First-principles data

a-InGaZnO (In:Ga:Zn = 5:1:3), O atom (bonded to 3 In and 1 Zn; to 4 In and 1 Zn without the defect; 3.55 Å from the defect) at interstitial H (charge +1; as a hydroxyl; nearest metals In at 2.6 Å, In at 2.6 Å, In at 2.7 Å, In at 2.7 Å and In at 2.8 Å) by LAK on r2SCAN geometries (remark: such values missed their lab check; a learned potential made the glass) → quadrupole coupling C_Q of ¹⁷O 2.88 MHz
Si(100)-(2×1), with one Cl on each dimer atom, etch step Cl2(g) → Cl (held as an anion, near the surface but with no covalent bond to it) + Cl (on the site's own Si and its neighbour Si), with the surface's Si-Si parted (the first reaction of Cl2 near the Si-Ge back bond of (*Ge)(*Si)(*SiCl)SiCl; Ge in place of one of the site's Si neighbours), 1.18 nm² cell by r2SCAN+rVV10 → Cl-Cl distance at the transition state (a bond that the reaction breaks) 2.12 Å
rutile SnO2, Y substitutional on Sn, charge +1, spin 1, about C2v symmetry, nucleus: O with 2 Sn at 2.04 Å and 1 Y at 2.18 Å, 3.01 Å from the atom with the most spin, mean of 2 alike by r2SCAN on HSE06 geometries → net spin on the atom (in its Voronoi cell) 0.045 electrons
baddeleyite-type HfO2, complex of an Y substitutional on Hf and F at an interstitial site, charge -2 by r²SCAN (remark: such values missed their lab check, which had only other elements) → initial-state Hf 4f binding-energy shift from the perfect crystal (one atom 2.8 Å from the defect's centre) -0.36 eV, initial-state Hf 4f binding-energy shift from the perfect crystal (one atom 3.2 Å from the defect's centre) -0.27 eV
alpha-Al2O3 [R-3c], H substitutional on O, charge +1 by HSE06 (partly with r2SCAN force constants) + T-matrix (remark: not checked against measurements; the defect's scattering is probably a little low; a charged defect's resonance can depend on the cell's size) → lowest resonant phonon-scattering frequency (sharp or broad, from the scattering phase shifts) 11 THz
GaS/PtSSe van der Waals heterostructure with GaS below and PtSSe above, AbbA BcA stacked, PtSSe sequence S-Pt-Se from the bottom, sites lettered from the bottom, anions in capitals, strained to a common lattice by HSE06-D3(BJ) on r2SCAN+rVV10 geometries (remark: not checked against measurements) → electrostatic potential step (vacuum above minus below) 607.6 mV
reaction (CH3)2NNH2* → N(CH3)2* + NH2* on Rh(111) precovered with 1.9 (MeCp) per nm², 1.57 nm² cell by harmonic transition-state theory on rev-vdW-DF2 (remark: this method missed its lab check on clean surfaces' barriers; any barrier to entering the layer is left out; may be too fast, as any rise to the separated fragments isn't counted) → log10 of the reaction probability per collision from the gas (300 °C, if the layer doesn't block it) 0.0
ordered In0.25Al0.75As [P-43m], Zn substitutional on Al, an ordered alloy by r2SCAN with HSE06 band edges (remark: this method missed its lab check) → highest stable charge 0.00 e, lowest stable charge -1 e
reaction of SiHCl2NH2 with NH3 to form SiCl2(NH2)2 and H2 in the gas phase by CCSD(T)//ωB97X-D3(BJ) → reaction enthalpy at 298 K -67.4 kJ/mol
InGaZnO4 in the amorphous state, O atom (bonded to 1 In, 2 Ga and 1 Zn; 2.81 Å from the defect) at an O vacancy holding one H (charge -1; as H on metal; the missing O was bonded to 1 In, 1 Ga and 1 Zn; nearest metals Ga at 1.7 Å, Zn at 1.7 Å, In at 2.4 Å, Ga at 2.6 Å and In at 2.9 Å) by r²SCAN (remark: not checked against measurements; a learned potential made the glass; it may ionize in a larger cell; metals trap two of the electrons, and in HSE06 such forms are almost never as stable as charge +1; without the cell's charged background, about 0.2 eV higher per unit of positive charge; with the core hole its sign may differ) → initial-state O 1s binding-energy shift (relative to its element's mean in the defect-free film) 0.08 eV, initial-state O 1s binding-energy shift (relative to the same atom without the defect) -0.15 eV
borophosphosilicate glass with three B and two P to 14 Si (modelled as Si28B6P4O75), reaction Si-O + HCl → Si-Cl + H-O of one molecule with one Si-O bond, at one 1.6 Å bond picked for a low product, with the attacked Si bonded to 4 O, and the leaving O to 1 B and 1 Si at an angle of 140° to the bond by r2SCAN+rVV10 (remark: barely checked against measurements; the glass is a bond-switching model; probably about 0.2 eV too low, to judge by coupled cluster on molecules) → transition-state energy (relative to the free gas and the empty glass) 1.48 eV, activation barrier (from the molecule's lowest state beside the bond) 1.90 eV
a-InGaO (In:Ga = 1:2), In atom (bonded to 6 O; 3.87 Å from the defect) at an O vacancy (charge 0; the missing O was bonded to 1 In and 3 Ga; nearest metals Ga at 1.6 Å, Ga at 1.7 Å, Ga at 2.3 Å, In at 2.7 Å and Ga at 3.2 Å) by LAK on r2SCAN geometries (remark: such values missed their lab check, which had only other elements; a learned potential made the glass; the sign means little, as η is near 1) → quadrupole coupling C_Q of ¹¹⁵In -105 MHz
ZrSiO4 in the amorphous state, one Ar atom, at one cell's lowest site, centred 2.8 Å from the nearest atom of the undisturbed glass, closest contact Ar to O 2.91 Å, at rest by r2SCAN+rVV10 (remark: a learned potential made the glass) → Bader charge of Ar -0.01 e, largest displacement of an atom of the glass 0.12 Å, strain energy of the glass 0.04 eV
the reaction CH3OH* → CH3* + OH* on Mo(321) precovered with 2.7 CH2CHCH2 per nm², 1.11 nm² cell by RPBE//rev-vdW-DF2 (remark: a structure isn't fully relaxed) → reverse activation barrier from the separately adsorbed products 2.27 eV, energy of the transition state less that on the clean surface, both relative to the gas 0.60 eV
ZrO2 in the tetragonal P42/nmc phase with 6.25% strontium and 6.25% tungsten substitution on the cation sublattice, stress-free, one quasi-random Zr28Sr2W2O64 cell by LDA (remark: not checked against measurements) → shortest edge of the pseudocubic cell 5.054 Å, middle edge of the pseudocubic cell 5.098 Å, longest edge of the pseudocubic cell 5.128 Å
clean InP(110) surface with an adsorbed Re_3 cluster, lowest form found, including any reaction with the surface by r2SCAN+rVV10 (remark: this method missed its lab check; may include a change of the surface itself; an atom lies within the surface; it reacts with the surface, and a lower structure may well be missing) → binding energy per atom against isolated adatoms (positive if bound) 1.37 eV, energy per atom relative to the bulk metal 2.03 eV, binding energy per atom against free atoms (positive if bound) 5.93 eV